## SnK<sub>2</sub>Br<sub>4</sub> (P2<sub>1</sub>2<sub>1</sub>2)
r2SCAN+rVV10 results
band center ε_4p − E<sub>VBM</sub> of occupied Br states: -2.23 eV

## Sc2FeNiGa4 (Amm2)
r2SCAN meta-GGA results
DOS at the Fermi level: 0.46 per eV per atom

## Pd<sub>2</sub>CoTi (P4/mmm)
r2SCAN meta-GGA results
magnetic moment: 0.21 μ_B/atom

## SnIn<sub>2</sub>Mg<sub>2</sub> (C2/c)
r2SCAN meta-GGA results
minimum Mg–In interatomic distance: 2.95 angstrom
minimum Mg–Sn interatomic distance: 3.00 angstrom

## Hf<sub>3</sub>NpBa<sub>4</sub>O<sub>12</sub> (Im-3m)
r2SCAN meta-GGA results
absolute value of the spin moment μ<sub>S</sub> at the Np site (SOC included): 2.40 μ_B

## Pt<sub>3</sub>La<sub>2</sub>Ca<sub>2</sub> (R-3m)
r2SCAN meta-GGA results
Ca-3d N(E<sub>F</sub>) per eV per Ca atom: 0.41
La-5d N(E<sub>F</sub>) per eV per La atom: 0.97
La-4f N(E<sub>F</sub>) per eV per La atom: 0.090
Pt-5d N(E<sub>F</sub>) per eV per Pt atom: 0.17

## Ba3InBi3 (P63/m)
r2SCAN+rVV10 shifted to the HSE06 gap results
refractive index for 589 nm light polarised normal to the c axis: 3.82
c-axis refractive index at 589 nm: 2.79

## Rb<sub>2</sub>SiTeSeS (C2/m)
r2SCAN+rVV10 results
conduction-band effective mass 18° off the bc-plane normal: 0.72 m_e
b-axis electron effective mass: 0.92 m_e
m<sub>e</sub>* at 18° from c: 2.5 m_e